DFT results

| Crystal | Space group | System | Functional | Remark | Result |
|---|---|---|---|---|---|
| initially unpassivated iridium (100) surface with sulfur adsorbed to an areal density of 10.2 atoms/nm² | - | 1.18 nm^2 surface supercell | r2SCAN+rVV10 | this method missed its lab check on level shifts | vacuum level relative to the Fermi level 5.25 eV; work function change relative to the unmodified surface -0.48 eV |
| CuAl2 | I4/mcm | free-standing 1.1 nm thick (100) film, 11 atomic layers, both faces Al-terminated and cut 1.09 Å above the next Al layer, with 3.5 F atoms/nm² adsorbed in an ordered layer on the top face | RPBE on rescaled r2SCAN geometries | this method missed its lab check on elements' work functions; partly reconstructed from the ideal cut | average work function of the top and bottom surfaces 4.81 eV |